Computed values

CsSnO6I (#149) by SevenNet-0 (machine-learned potential) -> elastic stiffness coefficient c44 7.97 GPa, Poisson's ratio (Voigt–Reuss–Hill average) 0.289, polycrystalline longitudinal sound velocity 3.522 km s⁻¹, polycrystalline transverse sound velocity 1.918 km s⁻¹, elastic-constant Debye temperature TD 237.2 K
zinc-blende Si0.5Ge0.5 by r2SCAN -> atomic volume 21.3 Å³/atom
TiSi4C5 (#119) by PBEsol -> isotropic shear modulus μ (Hill approximation) 104.0 GPa, Hill-averaged Young's modulus 267.3 GPa, elastic stiffness coefficient c11 445.2 GPa, elastic stiffness coefficient c12 37.27 GPa, elastic stiffness coefficient c13 138.0 GPa
MgGa2PbN4 (#25) by HSE12 -> computed lowest direct bandgap 1.396 eV
Na2HgTe2 (#139) by LDA -> lowest zone-center optical phonon frequency (negative if imaginary) -30.16 1/cm
Al3P2As (P-4m2) by TASK -> computed band gap Eg 2.32 eV
ScSnTe3 (#162) by GW (G₀W₀@r2SCAN) -> computed lowest direct bandgap 1.247 eV
Al2SnSe (#122), ε_biax = +3% in the (110) plane, all other strains zero by r2SCAN -> mean nearest-neighbour distance 2.618 Å, distance from selenium to the closest atom in its first coordination shell 2.604 Å, distance from Se to its farthest first-shell neighbor 2.647 Å
TiCu2Sn (#139) by HISS -> density of electronic states g(E) within roughly 0.2 eV on either side of the Fermi level 0.426 states/eV per atom, average vF 5.349 10⁵ m/s
Hf2NbC3 (#164), ε_[0001] = +1.6%, uniaxial by r2SCAN+SOC -> density of electronic states g(E) within roughly 0.2 eV on either side of the Fermi level 0.250 states/eV per atom, energy relative to the unstrained structure 4.618 meV/atom, longitudinal stress in uniaxial tension (+) or compression (−) 7.534 GPa
WV3S8 (#187) by r2SCAN+D3(BJ) (remark: without LO-TO splitting) -> highest phonon wavenumber at q = 0 (without LO–TO splitting) 448 1/cm
Ga2BP3 (#156) by PBEsol -> ΔEf -0.20 eV/atom
Cu2CdGeTe4 (#121), external pressure of 2 GPa by LDA -> atomic volume 26.4 Å³/atom
Cs2PdTe2 (#71) by HSE06 -> computed lowest direct bandgap 2.074 eV
AlAs (#136) by PBEsol -> isotropic shear modulus μ (Hill approximation) 23.10 GPa, Hill-averaged Young's modulus 62.04 GPa, elastic stiffness coefficient c11 79.29 GPa, elastic stiffness coefficient c12 61.00 GPa, elastic stiffness coefficient c13 45.83 GPa; vs measured: AlAs (F-43m): shear modulus = 42.4 GPa, Young's modulus = 116 GPa
GaAsO4 (#20) by HSE06+BSE -> Eb (lowest direct exciton) 0.995 eV, index of refraction at 589 nm (excitons included) 1.772
Y4Co4InGa (C2/m) by PBEsol -> ΔEf -0.37 eV/atom
Ti4Ta4SiGe3 (#38) by HSE06 -> density of electronic states g(E) within roughly 0.4 eV on either side of the Fermi level 0.427 states/eV per atom
MgRhZn (#38), under biaxial strain of +1% in the (100) plane by v2-sregTM -> density of electronic states g(E) within roughly 0.2 eV on either side of the Fermi level 0.259 states/eV per atom
ferroelectric LiTaO3 (R3c) by HSE06+BSE -> Eb (lowest direct exciton) 0.553 eV, lowest dipole-allowed exciton energy 4.953 eV, index of refraction at 589 nm (excitons included) 2.299; vs measured: refractive index = 2.18
Cs2ThPbS4 (#10) by MACE-MPA-0+D3(BJ) (machine-learned potential) -> atomic volume 31.5 Å³/atom
Mg2Hg4Se3S3 (#1) by PBEsol -> polycrystalline longitudinal sound velocity 3.419 km s⁻¹, polycrystalline transverse sound velocity 1.541 km s⁻¹, elastic-constant Debye temperature TD 174.6 K
Ga2AlB2P5 (R3m) by PBEsol -> elastic stiffness coefficient c13 51.58 GPa, elastic stiffness coefficient c33 252.7 GPa, elastic stiffness coefficient c44 56.15 GPa, Poisson's ratio (Voigt–Reuss–Hill average) 0.239, hardness (Vickers, empirical estimate) 9.924 GPa, polycrystalline longitudinal sound velocity 7.482 km s⁻¹
Fr2RbH3 (#139), under biaxial strain of -1% in the (100) plane by HSE06 -> computed lowest direct bandgap 3.043 eV